Calculated properties

crystal & space group & case & theory & remark & result \\
\hline
rearranged clean β-Si3N4(0001) following N → 3 Cl substitution at 2.0 sites/nm² & - & removal of one surface atom as SiCl4(g), lateral cell area of 1.50 nm² & HSE06//r²SCAN+rVV10 & not checked against measurements; a rebuilt layer, which a real surface needn't reach; an upper bound & removal energy (at the easiest site found, with any ligands taken from the surface) 8.79 eV \\
gaseous HfHF & - & name: fluorohydridohafnium & ωB97M-V//ωB97X-D3(BJ) & spin-contaminated & Hf 6s share of the orbital emptied by vertical ionization 53 %; Hf 5d share of the orbital emptied by vertical ionization 35 %; share of the orbital emptied by vertical ionization that lies outside the free atoms' occupied shells 8 %; root-mean-square radius of the orbital emptied by vertical ionization 1.7 Å \\
bare copper(111) & - & butylamine adsorbed, lateral cell area: 0.88 nm² & r²SCAN+rVV10 & - & change in the cell's dipole moment on adsorption (positive if its positive end points outward) 0.61 e Å; change in work function on adsorption -1.24 eV; zero-point correction to the adsorption energy 0.03 eV; harmonic entropy of adsorption (250 °C, 1 bar) -177 J/(mol K) \\
clean InP(110) slab & - & surface In atom (bonded to 3 P, and to O of the adsorbate; 0.5 Å below the adsorbate-free surface's top heavy atom; one of 2 alike) beside the adsorbed product of the step MoO2Cl2 → MoO2Cl* + Cl*, coverage 0.68 × 10¹⁴ cm⁻² & r²SCAN ΔSCF on r²SCAN+rVV10 geometries & its lab check passed, but had no case like this; the product may have lower forms & core-level In 3d5/2 binding-energy shift (relative to the substrate's own line) 0.06 eV; initial-state part of the In 3d5/2 shift (relative to the substrate's own line) -0.16 eV; final-state (screening) part of the In 3d5/2 shift (relative to the substrate's own line) 0.22 eV \\
La–Gd co-doped polar o-phase Hf0.5Zr0.5O2 (Pca2_1) with La on 3.12% and Gd on 3.12% of cation sites, compensated by vacancies on 1.56% of O sites & - & σ = 0, Hf15Zr15LaGdO63 SQS (one configuration), monodomain, direction 1 = longest axis, direction 3 = +P defined from the fluorite structure & r2SCAN & not checked against measurements & elastic constant C44 86 GPa; elastic constant C55 79 GPa; elastic constant C66 113 GPa \\
wurtzite GaN & P6_3mc, hexagonal & F(i)–F(i), charge -1, spin 1/2, about Cs symmetry, nucleus: N with 4 Ga at 1.92 to 1.97 Å, 2.76 Å from the atom with the most spin & r²SCAN on HSE06 geometries & in a test radical the isotropic part was over 25% off the all-electron value & isotropic ¹⁴N hyperfine coupling a 2.11 MHz; axial ¹⁴N hyperfine coupling b (A∥ = a + 2b) 1.24 MHz \\
a-InGaZnO (In:Ga:Zn = 1:1:2) & - & O atom (neighbours In at 2.13 Å (which has 5 O), In at 2.21 Å (5 O), In at 2.23 Å (6 O), In at 2.27 Å (6 O); 2.52 Å from the defect) at interstitial H (charge -1; as H on metal; nearest metals Zn at 1.5 Å, In at 2.0 Å, In at 3.3 Å, Zn at 3.6 Å and In at 3.7 Å) & r2SCAN & such values missed their lab check; a learned potential made the glass; usually not the lowest form at this charge; includes a lasting rearrangement of the glass & quadrupole coupling C_Q of ¹⁷O -3.34 MHz; field-gradient asymmetry η 0.44 \\
C in place of one Pd atom 4.5 Å below the Pd(111) surface & - & C relaxes off the site & rev-vdW-DF2 & this method missed its lab check on pure metals & substitution energy (C taken from gaseous CH4 minus 2 H2, Pd returned to solid Pd) 2.72 eV \\